With SevenNet-0+D3(BJ) (machine-learned potential), we obtain for Nb4Cu2O11 (space group C2/m) a bulk modulus of 76 GPa.
Calculations on Sn2SiGe3 (space group P3m1) with PET-OMAD-S (machine-learned potential) yield a bulk modulus of 55 GPa.
With GFN1-xTB (tight binding), we obtain for ordered Ge0.75Sn0.25 (space group P-6m2) a bulk modulus of 65 GPa.
With PBEsol, we obtain for CSi7 (space group Pm) a bulk modulus of 105 GPa.
Calculations on AgSe (space group F-43m) with PBEsol yield a bulk modulus of 63 GPa.
With optB88-vdW, we obtain for AuAgS (space group Cmcm) (remark: doubtful: it relaxed to a cell whose proportions differ from the given one's by over 8%) a bulk modulus of 55 GPa.
Calculations on ordered WGe0.5Si0.5O4 (space group Pmmm) with PET-OMAD-S (machine-learned potential) yield a bulk modulus of 241 GPa.
Calculations on Tl (space group P6_3/mmc) with r2SCAN+D3(BJ) yield a bulk modulus of 35 GPa. Measurements on it find a bulk modulus of 37.53 GPa (isothermal).
With PET-OMAD-S+D3(BJ) (machine-learned potential), we obtain for Zn6SSe5 (space group Cm) a bulk modulus of 70 GPa.
With PET-OMat-S (machine-learned potential), we obtain for Ni4GeSi3 (space group Pm) a bulk modulus of 156 GPa.
With LDA, we obtain for Al2SeS (space group P-3m1) a bulk modulus of 34 GPa.
With LDA, we obtain for In2AlAs3 (space group I-4m2) a bulk modulus of 64 GPa.